Simulation summary

We ran r2SCAN+rVV10 on monoclinic La2HCl3 (C2/m) and found that its average Bader volume of La is 24.6 Å^3, its average Bader volume of H is 10.9 Å^3 and its average Bader volume of Cl is 30.5 Å^3.

We ran DFT-r2SCAN on LaBS3O12 (C2/c) and found that its E_form is -2.01 eV per atom.

When tetragonal TaWAl6 (P4/mmm) is calculated with DFT-r2SCAN, the G is 98.0 GPa, the elastic modulus (E) is 242 GPa, the Poisson's coefficient ν is 0.23, the mass per unit volume is 7.16 g/cc, the bulk modulus (K) is 150 GPa and the universal anisotropic index is 0.99.

When monoclinic Cu2PdSe3 (C2/m) is calculated with DFT-r2SCAN, the electronic density of states at the Fermi level N(EF) is 0.69 per eV per atom.

We ran DFT-r2SCAN on cubic W3Mo5 (Im-3m) and found that its computed E_gap with SO coupling is 0.00 eV.

We ran DFT-r2SCAN on orthorhombic Pd5Pt6Cu (Immm) and found that its ε′(633 nm) is -22 and its Im(ε) at 633 nm is 21.

We ran DFT-r2SCAN on monoclinic Cs5BiMo4O16 (C2/c) and found that its effective mass of electrons is 3.10 m0.

When trigonal Bi4GeS7 (P-3m1) is calculated with r2SCAN + spin-orbit coupling, the spin splitting ΔEVB is 0.00 meV, the coefficient α of the SOC-induced valence-band spin splitting is 0.00 eV Å, the spin splitting of the conduction band is 0.00 meV and the CB spin-splitting coefficient α is 0.00 eV Å.

When monoclinic Ni(NO3)2·2H2O (P2_1/c) is calculated with r2SCAN+U+rVV10, the depth of the opposite-spin VBM below the overall VBM is 0.60 eV and the opposite-spin CBM relative to the overall CBM is 0.07 eV.

When tetragonal Ag6AlSn (P4/mmm) is calculated with DFT-r2SCAN, the DOS at EF with SOC is 0.29 per eV per atom.

When monoclinic NaCl5 (Cm) is calculated with r2SCAN+rVV10, the volume per atom is 26.5 Å³ per atom.

When trigonal V4Ge2CN (P-3m1) is calculated with DFT-r2SCAN, the net magnetization is 0.00 μB per atom.

We ran DFT-r2SCAN on La8Mg2Zn (C2/m) and found that its stiffness coefficient c44 is 17.7 GPa, its stiffness coefficient c55 is 12.6 GPa, its stiffness coefficient c66 is 16.4 GPa, its stiffness coefficient c15 is -4.8 GPa, its stiffness coefficient c25 is 4.9 GPa and its stiffness coefficient c35 is -1.5 GPa.

When tetragonal Sc3Sn2 (P4/mbm) is calculated with DFT-r2SCAN, the resistivity–mean free path product along the worst axis is 35.0 ×10⁻¹⁶ Ω m².

We ran r2SCAN+rVV10 on monoclinic sodium yttrium bromide (P2_1/c) and found that its me* (16° from [10−1]) is 3.5 m0, its me* (21° from [101]) is 8.0 m0 and its effective electron mass in the b direction is 11 m0.

We ran DFT-r2SCAN on tetragonal CaLaMg2 (P4/mmm) and found that its ε′(633 nm) is -5.0 and its Im(ε) at 633 nm is 12.

We ran DFT-r2SCAN on tetragonal HfTa2Al2 (P4/mbm) and found that its E_form is -0.29 eV per atom.

We ran DFT-r2SCAN on tetragonal CoPt2 (I4/mmm) and found that its E_form is -0.15 eV per atom.

When hexagonal Mg4IrPdSi2 (P-6m2) is calculated with DFT-r2SCAN, the imaginary part of the interband dielectric function at 0.5 eV is 11, the imaginary part of the interband dielectric function at 0.75 eV is 14, the imaginary part of the interband dielectric function at 1 eV is 13, the imaginary part of the interband dielectric function at 1.25 eV is 12, the imaginary part of the interband dielectric function at 1.5 eV is 12 and the imaginary part of the interband dielectric function at 2 eV is 17.

When Pb2HgO2(SO4) (C2) is calculated with DFT-r2SCAN, the effective mass of electrons is 0.97 m0.

When LuRhAl (Pnma) is calculated with DFT-r2SCAN, the lightness in the CIE L*a*b* color space is 77, the redness (a*) is 4, the CIELAB b* is -4 and the C* is 6.

When tetragonal ScRu2Ga2 (P4/mbm) is calculated with DFT-r2SCAN, the nearest-neighbour Ru–Ga distance is 2.53 angstrom and the nearest-neighbour Sc–Ga distance is 2.78 angstrom.

We ran DFT-r2SCAN on ZrGa3Al2 (Cmmm) and found that its intensity reflection coefficient at 450 nm is 65 %, its intensity reflection coefficient at 550 nm is 60 %, its intensity reflection coefficient at 633 nm is 62 % and its intensity reflection coefficient at 650 nm is 63 %.

When orthorhombic Ag3Br2F (Cmc2_1) is calculated with DFT-HSE06, the computed energy band gap is 1.64 eV.

We ran r2SCAN+U on trigonal RaNiOsO6 (P312) and found that its electron DOS effective mass is 1.1 m0, its NC (300 K) is 2.9e+19 cm^-3, its ΔE to next CB (same spin) is 0.33 eV, its effective mass (holes) is 7.6 m0, its hole density-of-states effective mass is 11 m0 and its effective density of states at the valence band edge at 300 K is 9.3e+20 cm^-3.

We ran DFT-r2SCAN on Rh2(SeO3)3 (P63/m) and found that its average QTAIM charge of Rh is 1.47 e, its average QTAIM charge of Se is 2.07 e and its average QTAIM charge of O is -1.02 e.

When orthorhombic plutonium monosilicide (Pnma) is calculated with DFT-r2SCAN, the absorptive part ε2 of the interband dielectric function averaged from 800 to 2500 nm is 21.

We ran DFT-r2SCAN on hexagonal Y3RhSn3Ge2 (P-62m) and found that its plasma frequency is 3.81 eV, its r.m.s. Fermi speed is 4.37 ×10⁵ m/s, its ρλ is 16.6 ×10⁻¹⁶ Ω m², its lowest free-carrier plasma energy is 3.19 eV, its maximum plasma frequency is 4.09 eV and its electrical resistivity times electron mean free path (ρ·λ) for transport along the best axis is 14.5 ×10⁻¹⁶ Ω m².

When tetragonal Al2SnTe (I-42d) is calculated with r2SCAN+rVV10, the K/G is 1.85, the longitudinal elastic wave velocity (vl) is 4.47 km s⁻¹, the transverse sound velocity is 2.51 km s⁻¹, the vm is 2.79 km s⁻¹, the Debye characteristic temperature is 267 K and the κL,min is 0.55 W/m·K.

When monoclinic ScZrGe2 (P2/c) is calculated with DFT-r2SCAN, the main component Vzz of the EFG tensor at Sc is -0.52 ×10²¹ V/m², the asymmetry parameter of the electric field gradient at Sc is 0.05, the absolute value of the nuclear quadrupole coupling constant of scandium is 2.76 MHz, the max. NQR freq. (Sc) is 0.592 MHz, the main component Vzz of the EFG tensor at Zr is 0.99 ×10²¹ V/m² and the asymmetry parameter of the electric field gradient at Zr is 0.39.

We ran DFT-r2SCAN on monoclinic Ba2Cm(BO3)2Cl (P2_1/m) and found that its E above hull is 0.0 meV/atom, its cohesive energy per atom is 6.33 eV per atom, its mass per unit volume is 5.60 g/cc, its total magnetization is 0.00 μB per formula unit and its spin-orbit-corrected formation energy per atom is -3.103 eV per atom.

We ran r2SCAN+U+rVV10 shifted to the HSE06 gap on monoclinic MnInCl6 (C2) and found that its refractive index in the long-wavelength limit is 1.99, its high-frequency relative permittivity is 3.96, its refractive index at a wavelength of 589 nm is 2.07, its birefringence Δn at long wavelengths is 0.153, its birefringence (λ = 589 nm) is 0.315 and its photon energy at which the direct absorption coefficient reaches 1 μm⁻¹ is 1.63 eV.